Calculated properties

According to binary-encounter-Bethe (BEB) theory on G0W0 levels//ωB97X-D3(BJ), gaseous ZrF4(AsH3) (name: (arsine)tetrafluorozirconium) (remark: not checked against measurements) has an electron-impact total ionization cross section (TICS) at 100 eV of 12.9 Å², an electron-impact total ionization cross section (TICS) at 200 eV of 11.3 Å², an electron-impact total ionization cross section (TICS) at 500 eV of 7.15 Å² and an electron-impact total ionization cross section (TICS) at 1000 eV of 4.47 Å².
At the binary-encounter-Bethe (BEB) theory on G0W0 levels//ωB97X-D3(BJ) level, gaseous TiCl3(NSi2H6) (name: trichloro(disilylamido)titanium) (remark: not checked against measurements) shows an electron-impact total ionization cross section (TICS) at 100 eV of 22.8 Å², an electron-impact total ionization cross section (TICS) at 200 eV of 17.6 Å², an electron-impact total ionization cross section (TICS) at 500 eV of 10.1 Å² and an electron-impact total ionization cross section (TICS) at 1000 eV of 6.07 Å².
At the binary-encounter-Bethe (BEB) theory on G0W0 levels//ωB97X-D3(BJ) level, gaseous Ta(iPr)Cl4 (name: tetrachloro(isopropyl)tantalum) (remark: not checked against measurements) shows an electron-impact total ionization cross section (TICS) at 100 eV of 26.0 Å², an electron-impact total ionization cross section (TICS) at 200 eV of 20.1 Å², an electron-impact total ionization cross section (TICS) at 500 eV of 11.6 Å² and an electron-impact total ionization cross section (TICS) at 1000 eV of 6.97 Å².
According to binary-encounter-Bethe (BEB) theory on G0W0 levels//ωB97X-D3(BJ), gaseous B2Br4 (name: diboron tetrabromide) (remark: not checked against measurements) has an electron-impact total ionization cross section (TICS) at 100 eV of 18.9 Å², an electron-impact total ionization cross section (TICS) at 200 eV of 14.1 Å², an electron-impact total ionization cross section (TICS) at 500 eV of 7.87 Å² and an electron-impact total ionization cross section (TICS) at 1000 eV of 4.67 Å².
According to binary-encounter-Bethe (BEB) theory on G0W0 levels//ωB97X-D3(BJ), gaseous SiF(OSiH3) (name: fluoro(siloxo)silicon) (remark: not checked against measurements) has an electron-impact total ionization cross section (TICS) at 100 eV of 9.32 Å², an electron-impact total ionization cross section (TICS) at 200 eV of 7.57 Å², an electron-impact total ionization cross section (TICS) at 500 eV of 4.54 Å² and an electron-impact total ionization cross section (TICS) at 1000 eV of 2.77 Å².
According to binary-encounter-Bethe (BEB) theory on G0W0 levels//ωB97X-D3(BJ), gaseous BF2I (name: difluoroiodoborane) (remark: not checked against measurements) has an electron-impact total ionization cross section (TICS) at 100 eV of 8.30 Å², an electron-impact total ionization cross section (TICS) at 200 eV of 6.75 Å², an electron-impact total ionization cross section (TICS) at 500 eV of 4.09 Å² and an electron-impact total ionization cross section (TICS) at 1000 eV of 2.52 Å².
At the binary-encounter-Bethe (BEB) theory on G0W0 levels//ωB97X-D3(BJ) level, gaseous TeO2F (name: fluorodioxotellurium) (remark: not checked against measurements) shows an electron-impact total ionization cross section (TICS) at 100 eV of 8.18 Å², an electron-impact total ionization cross section (TICS) at 200 eV of 7.00 Å², an electron-impact total ionization cross section (TICS) at 500 eV of 4.37 Å² and an electron-impact total ionization cross section (TICS) at 1000 eV of 2.71 Å².
According to binary-encounter-Bethe (BEB) theory on G0W0 levels//ωB97X-D3(BJ), gaseous SiMeBr3 (name: tribromo(methyl)silane) (remark: not checked against measurements) has an electron-impact total ionization cross section (TICS) at 100 eV of 17.4 Å², an electron-impact total ionization cross section (TICS) at 200 eV of 13.0 Å², an electron-impact total ionization cross section (TICS) at 500 eV of 7.29 Å² and an electron-impact total ionization cross section (TICS) at 1000 eV of 4.33 Å².